Formula; Space group; System; Method; Remark; Result
tin tungsten oxide (SnWO5); Cc; -; TPSS; doubtful; hole mass (harmonic mean over directions) 8.800 m_e
tungsten molybdenum sulfide (WMo3S8); P-6m2; -; PBE+D3(BJ); -; hole mass (harmonic mean over directions) 0.721 m_e
rubidium gold sulfide (RbAu3S2); C2/m; -; PBE+D3(BJ); doubtful; hole mass (harmonic mean over directions) 1.474 m_e
strontium nitride fluoride (Sr2NF); R-3m; -; optB88-vdW; doubtful; hole mass (harmonic mean over directions) 2.824 m_e
Li2TaNbO6; R3; -1% biaxial strain in the (0001) plane; PBEsol; -; hole mass (harmonic mean over directions) 1.843 m_e
lead zirconium hafnium oxide (Pb2ZrHfO6); R3m; +0.8% uniaxial strain along [0001]; LDA; -; "hole mass (harmonic mean over directions) 0.746 m_e; energy relative to the unstrained cell 0.451 meV/atom; uniaxial stress, positive in tension 1.246 GPa"
hafnium zirconium sulfide (HfZrS4); -; free-standing 2D crystal, +1.5% biaxial strain in its plane; PBE; -; "hole mass (harmonic mean over directions) 0.271 m_e; energy relative to the unstrained cell 5.008 meV/atom; mean in-plane stress, positive in tension 1.339 N/m"
sodium bismuth vanadium oxide (Na2BiVO6); R3; on the lattice of Na2BiNbO6; PBE; -; hole mass (harmonic mean over directions) 3.602 m_e